Calculated properties

formula & space group & system & method & remark & maximum zone-center phonon frequency (no LO-TO splitting) [cm^-1] \\
\hline
In$_2$PbMgCl$_6$ & R$\bar{3}$, no. 148 & - & MACE-MPA-0 (machine-learned potential) & without LO-TO splitting & 226 \\
Hg$_3$Mn$_4$S$_3$Te$_4$ & R3m, no. 160 & - & PET-OMat-S (machine-learned potential) & without LO-TO splitting & 292 \\
LaSrO$_2$Br & I4mm, no. 107 & - & GGA-PBEsol & without LO-TO splitting & 437 \\
AgZn$_5$ & P$\bar{6}$2m, no. 189 & - & GGA-PBEsol & without LO-TO splitting & 216 \\
C$_4$F$_4$S$_3$ & P$\bar{1}$, no. 2 & - & HSE06+D3(BJ) & without LO-TO splitting & 1581 \\
Xe & P6$_3$/mmc, no. 194 & at 1.5 GPa & r²SCAN+D3(BJ) & without LO-TO splitting & 72 \\
Cd$_3$PtGa$_3$Ge$_2$ & P$\bar{6}$2m, no. 189 & - & PET-MAD-S 1.6 (machine-learned potential) & without LO-TO splitting & 166 \\
TaFe2Al & P4/mmm & - & r²SCAN & without LO-TO splitting & 391 \\
ZrGaAl$_2$ & P4/mmm, no. 123 & - & GGA-PBEsol & without LO-TO splitting & 318 \\
LaSH & P$\bar{6}$m2, no. 187 & - & MACE-MPA-0 (machine-learned potential) & without LO-TO splitting & 1014 \\
HgPbSe & P3m1, no. 156 & - & GGA-PBEsol & without LO-TO splitting & 104 \\
Cd2Hg3ZnS6 & P3m1 & - & GGA-PBEsol & without LO-TO splitting & 316 \\